Calculated properties

formula & theory & remark & calculated insulator band gap [eV] \\
\hline
Nb$_{0.7}$Ti$_{0.3}$O$_{2.35}$/GaN & dielectric-dependent PBE0 & a learned potential made the glass & 5.31 \\